Simulation summary

With r2SCAN on r2SCAN+rVV10 geometries, we obtain for intact adsorbed Ta(NMe2)5 on bare monoclinic ZrO2(-111) (coverage 0.75 per nm²) (remark: partly dissociated, with a bond stretched by over 18%) a vacuum level (VL) shift due to the adsorbate, referenced to the adsorbate-free surface of -0.88 eV.
With r2SCAN on r2SCAN+rVV10 geometries, we obtain for intact adsorbed EtSH on clean α-Al2O3(1-102) slab (coverage 0.82 per nm²) (remark: at best metastable, as a reacted form is lower) a vacuum level (VL) shift due to the adsorbate, referenced to the adsorbate-free surface of -0.60 eV.
With r2SCAN on r2SCAN+rVV10 geometries, we obtain for reacted HfCl4 (split into Cl3HHfO (with OH from the slab, on O) and Cl (on Ge)) on (2×1)-reconstructed Ge(100) surface with one Ge–OH and one Ge–H per dimer, all Ge–OH on the same side of the row (coverage 0.78 per nm²) (remark: other products may be lower) a vacuum level (VL) shift due to the adsorbate, referenced to the adsorbate-free surface of 0.97 eV.
With r2SCAN on r2SCAN+rVV10 geometries, we obtain for intact adsorbed SiMe3(NHSiMe3) on amorphous HfO2 with 6.7 F per nm² (coverage 0.84 per nm²) (remark: one small patch, and a learned potential made the glass; the surface is metastable, as it has a lower form) a vacuum level (VL) shift due to the adsorbate, referenced to the adsorbate-free surface of -0.88 eV.
With r2SCAN on r2SCAN+rVV10 geometries, we obtain for intact adsorbed Hf(NMe2)4 on AlN(10-10), with one OH on each top Al and one H on each top N (coverage 1.08 per nm²) (remark: the surface is metastable, as it has a lower form; at best metastable, as a reacted form is lower) a vacuum level (VL) shift due to the adsorbate, referenced to the adsorbate-free surface of 0.27 eV.
With r2SCAN on r2SCAN+rVV10 geometries, we obtain for the adsorbed product of the step O-Sc(C5H5)2* + O3 → O-Sc(C5H5)(C5H5O3)* (earlier: ScCp3 binds at O-H and loses Cp as CpH) on SiO2(101) (α-cristobalite, single SiOH: 4.9 nm⁻²) (coverage 0.61 per nm²) (remark: the product may have lower forms) a vacuum level (VL) shift due to the adsorbate, referenced to the adsorbate-free surface of -0.08 eV.
Calculations on intact adsorbed W(CO)6 on clean anatase TiO2(101) (coverage 0.86 per nm²) with r2SCAN on r2SCAN+rVV10 geometries yield a vacuum level (VL) shift due to the adsorbate, referenced to the adsorbate-free surface of -0.61 eV.